Calculated properties

We ran LDA on Sc6GaC2Bi (P4/mmm) and found that its electronic DOS in a window of about ±0.2 eV centered on the Fermi energy is 0.471 states/eV per atom.
We ran PBEsol on NbMo2CN2 (Pm, No. 6) (-1.2% biaxial strain in the (001) plane) and found that its electronic DOS in a window of about ±0.2 eV centered on the Fermi energy is 0.415 states/eV per atom, its strain energy E_s is 4.543 meV atom⁻¹ and its avg. in-plane stress (+ = tension) is -5.166 GPa.
When SrCaZrPtO6 (Pmmm) is calculated with LDA (remark: doubtful), the electronic DOS in a window of about ±0.2 eV centered on the Fermi energy is 0.249 states/eV per atom.
We ran PBE on TiGeSi (C2/c, No. 15) (+1.6% biaxial strain in the (001) plane, other dimensions held) and found that its electronic DOS in a window of about ±0.2 eV centered on the Fermi energy is 0.361 states/eV per atom.
When BaAs2 (P6/mmm, No. 191) (on the lattice of BaSi2) is calculated with LDA, the electronic DOS in a window of about ±0.2 eV centered on the Fermi energy is 0.303 states/eV per atom.
When GaCr3 (Pm-3n, No. 223) is calculated with vdW-DF2, the electronic DOS in a window of about ±0.2 eV centered on the Fermi energy is 0.686 states/eV per atom.
We ran PBE on SnFeMn (P63/mmc, No. 194) and found that its electronic DOS in a window of about ±0.2 eV centered on the Fermi energy is 1.167 states/eV per atom, its near-E_F spin polarization is -48.28 % and its largest local spin magnetic moment μ_spin is 2.717 μ_B.
We ran PBEsol on Zn2PdTi (P4/mmm, No. 123) (+1.6% biaxial strain in the (100) plane) and found that its electronic DOS in a window of about ±0.2 eV centered on the Fermi energy is 0.834 states/eV per atom, its average band velocity magnitude at E_F is 3.478 10⁵ m/s, its strain energy E_s is 1.806 meV atom⁻¹ and its avg. in-plane stress (+ = tension) is 1.222 GPa.
We ran r2SCAN on BC2As (Pmm2, No. 25) (+1% biaxial strain in the (100) plane) and found that its electronic DOS in a window of about ±0.2 eV centered on the Fermi energy is 0.014 states/eV per atom.
We ran PBEsol on rock-salt AlP and found that its electronic DOS in a window of about ±0.2 eV centered on the Fermi energy is 0.333 states/eV per atom, its average band velocity magnitude at E_F is 6.648 10⁵ m/s and its energy difference ΔE with respect to the zincblende phase is 212.3 meV atom⁻¹.
When a nanosheet of In2Te3 (on the lattice of Sb2Te3) is calculated with PBE (remark: doubtful), the electronic DOS in a window of about ±0.2 eV centered on the Fermi energy is 0.397 states/eV per atom.
When ZnSiSb2 (R3m, No. 160) is calculated with PBE, the electronic DOS in a window of about ±0.2 eV centered on the Fermi energy is 0.224 states/eV per atom and the average band velocity magnitude at E_F is 4.516 10⁵ m/s.
We ran PBEsol on a nanosheet of Sn2NbSSe5 and found that its electronic DOS in a window of about ±0.2 eV centered on the Fermi energy is 0.224 states/eV per atom.
We ran rSCAN on TiCuPSb (P3m1, No. 156) (at 2 GPa) and found that its electronic DOS in a window of about ±0.2 eV centered on the Fermi energy is 0.368 states/eV per atom and its average band velocity magnitude at E_F is 5.951 10⁵ m/s.
We ran revPBE on a nanosheet of WTaTe4 (-2% biaxial strain in its plane) and found that its electronic DOS in a window of about ±0.2 eV centered on the Fermi energy is 0.662 states/eV per atom.
When WMo (Cmmm) (-3.6% biaxial strain in the (001) plane) is calculated with RPBE, the electronic DOS in a window of about ±0.2 eV centered on the Fermi energy is 0.568 states/eV per atom, the strain energy E_s is 67.70 meV atom⁻¹ and the avg. in-plane stress (+ = tension) is -19.79 GPa.